Simulation summary

Within r2SCAN+rVV10, β-tellurium(VI) oxide is found to have a net magnetic moment μ of 0.00 μB per atom. Tl₂TeO₆ [P2/c, #13] was studied in r2SCAN+rVV10, where its net magnetic moment μ equals 0.00 μB per atom. the yttrium iron silicide YFe₃Si₂ [P6₃/mmc, #194] was studied in r2SCAN, where its net magnetic moment μ equals 0.98 μB per atom. the lithium copper oxide Li₂Cu₂O₃ [C2, #5] was studied in r2SCAN, where its net magnetic moment μ equals 0.00 μB per atom. Within r2SCAN, the indium silicide In₇Si [R3m, #160] is found to have a net magnetic moment μ of 0.00 μB per atom. Within r2SCAN, Fe3IrCd [Pmma] (remark: the magnetic order is undecided) is found to have a net magnetic moment μ of 1.83 μB per atom. Within r2SCAN+rVV10, B2O2S [C2] is found to have a net magnetic moment μ of 0.00 μB per atom. ZnNiSb₂S₅ [P2₁/c, #14] was studied in r2SCAN+rVV10, where its net magnetic moment μ equals 0.00 μB per atom. the thallium manganese oxide TlMnO₃ [Pnma, #62] was studied in r2SCAN, where its net magnetic moment μ equals 0.78 μB per atom. columbite-type nickel(II) metavanadate was studied in r2SCAN+U (remark: the magnetic order is undecided), where its net magnetic moment μ equals 0.22 μB per atom. Within r2SCAN, BaBe5P4 [I-4m2] is found to have a net magnetic moment μ of 0.00 μB per atom. Li₂CoP₄O₁₂ [P2/c, #13] was studied in HSE06, where its net magnetic moment μ equals 0.00 μB per atom. Within r2SCAN, CoPb [P4/nmm] (remark: the magnetic order is undecided) is found to have a net magnetic moment μ of 0.93 μB per atom. the potassium strontium nickel oxide KSr₂Ni₂O₆ [C2, #5] was studied in r2SCAN+U, where its net magnetic moment μ equals 0.00 μB per atom. Within r2SCAN, Ra4ThMo2O12 [R-3m] is found to have a net magnetic moment μ of 0.00 μB per atom. Within r2SCAN, lithium borocarbide (LiBC) [F4̄3m, #216] is found to have a net magnetic moment μ of 0.00 μB per atom. Within r2SCAN, YMn4C3 [Pm] (remark: the magnetic order is undecided) is found to have a net magnetic moment μ of 0.12 μB per atom. Within r2SCAN+rVV10, the magnesium mercury oxide Mg₄HgO₅ [P6₃/mmc, #194] is found to have a net magnetic moment μ of 0.00 μB per atom. V₆Si₂AsSe₆ [P1, #1] was studied in r2SCAN, where its net magnetic moment μ equals 0.15 μB per atom. Within r2SCAN, Au4ZrO4 [I-4m2] is found to have a net magnetic moment μ of 0.00 μB per atom. Within r2SCAN, Ba₃MnGe₄Sb₂ [Cmcm, #63] is found to have a net magnetic moment μ of 0.00 μB per atom. Within r2SCAN, orthorhombic Ba2SiO4 [Pnma] is found to have a net magnetic moment μ of 0.00 μB per atom. the silver zinc oxide Ag₃ZnO₂ [P6₃/mmc, #194] was studied in r2SCAN, where its net magnetic moment μ equals 0.00 μB per atom. K₂Mg₂Al₂(OH)F₁₁ [P2₁2₁2₁, #19] was studied in r2SCAN, where its net magnetic moment μ equals 0.00 μB per atom.